{"compound": "hafnium zirconium oxide (Hf7ZrO16)", "space_group": "P1", "system": "(001) slab, terminated by 2 O, with 2 O and HfZr beneath and, on the other side, terminated by 2 O, with 2 O, 2 Hf, 2 Hf, 2 O, 2 O, 2 O, 2 O and 2 Hf beneath", "method": "r²SCAN", "mean surface energy [J/m²]": 1.67, "filled surface states above valence top [eV]": 0.41, "mean tensile surface stress averaged over directions [N/m]": 2.0}
{"compound": "ZnGa2S4", "space_group": "P-42m", "system": "interstitial H", "method": "DD-RSH-CAM", "transition level above valence band (+1/-1) [eV]": 2.91, "transition level below conduction band (+1/-1) [eV]": 0.84}